crystal	space group	case	theory	result
tetragonal K₂MnI₅(100) surface	I4mm, No. 107	12.5 Å thick	DFT-HSE06	mean distance to the nearest neighbour 2.970 Å; distance between the film's outermost nuclei 11.77 Å; shortest distance between two atoms 2.705 Å
V11Ru	Immm	(001) surface, 18.7 Å film	DFT-r2SCAN	mean distance to the nearest neighbour 2.520 Å; distance between the film's outermost nuclei 16.70 Å; shortest distance between two atoms 2.460 Å
hexagonal Sr₂Pt₃Zn₆(101̄0) surface	P6̄2m, No. 189	6.7 Å thick	DFT-r2SCAN	mean distance to the nearest neighbour 2.604 Å; distance between the film's outermost nuclei 4.642 Å; shortest distance between two atoms 2.450 Å
rhombohedral HfTa₂Nb₂(101̄0) surface	R3̄m, No. 166	10.9 Å thick	DFT-r2SCAN	mean distance to the nearest neighbour 2.702 Å; distance between the film's outermost nuclei 9.479 Å; shortest distance between two atoms 2.330 Å
rhombohedral SrCa₂Zn₂Ga₂(112̄0) surface	R3̄m, No. 166	9.0 Å thick	DFT-r2SCAN	mean distance to the nearest neighbour 2.764 Å; distance between the film's outermost nuclei 7.151 Å; shortest distance between two atoms 2.490 Å
monoclinic InSbS₄	P2/m, No. 10	sheet, 3 layers thick	r2SCAN+rVV10	mean distance to the nearest neighbour 2.535 Å; height between the outermost atoms 14.85 Å; mean spacing of the layers 5.932 Å
Pt₂B	-	(10-11) film, about 10 Å thick, with nickel in place of the outermost platinum	DFT-PBEsol	mean distance to the nearest neighbour 2.077 Å; height between the outermost atoms 7.955 Å; distance from a replaced site to the nearest atom of the rest of the film 1.989 Å
hexagonal CoCu₃(112̄0) surface	P6̄m2, No. 187	7.5 Å thick	DFT-PBEsol	mean distance to the nearest neighbour 2.397 Å; distance between the film's outermost nuclei 6.136 Å; shortest distance between two atoms 2.272 Å
AgZn2AlSe4	I-42m	(100) surface, 14.4 Å film	DFT-HSE06	mean distance to the nearest neighbour 2.404 Å; distance between the film's outermost nuclei 14.76 Å; shortest distance between two atoms 2.292 Å
Fe2ZrSi2	I4/mmm	(100) surface, 7.6 Å film	DFT-PBEsol	mean distance to the nearest neighbour 2.344 Å; distance between the film's outermost nuclei 5.935 Å; shortest distance between two atoms 2.189 Å
CuInGa3	P21/m	(010) surface, 7.8 Å film	DFT-r2SCAN	mean distance to the nearest neighbour 2.539 Å; distance between the film's outermost nuclei 6.354 Å; shortest distance between two atoms 2.426 Å
monoclinic tritin tetraoxide	P2₁/c, No. 14	sheet, number of layers: 1	HSE06+D3	mean distance to the nearest neighbour 2.068 Å; height between the outermost atoms 5.275 Å; lattice constant a 4.877 Å; lattice constant b 5.762 Å
monoclinic Pd₂NiAu₃Sn₆(100) surface	C2/m, No. 12	10.8 Å thick	DFT-r2SCAN	mean distance to the nearest neighbour 2.693 Å; distance between the film's outermost nuclei 9.390 Å; shortest distance between two atoms 2.624 Å
1T-HfS2	P-3m1	sheet, 3 layers	r2SCAN+D3(BJ)	mean distance to the nearest neighbour 2.535 Å; height between the outermost atoms 14.64 Å; mean spacing of the layers 5.886 Å
Fr4OCl2	I4/mmm	(100) surface, 5.8 Å film	DFT-HSE06	mean distance to the nearest neighbour 2.985 Å; distance between the film's outermost nuclei 3.377 Å; shortest distance between two atoms 2.658 Å
monoclinic MgZn₅O₆(100) surface	C2/m, No. 12	12.8 Å thick	DFT-HSE06	mean distance to the nearest neighbour 2.118 Å; distance between the film's outermost nuclei 10.69 Å; shortest distance between two atoms 2.104 Å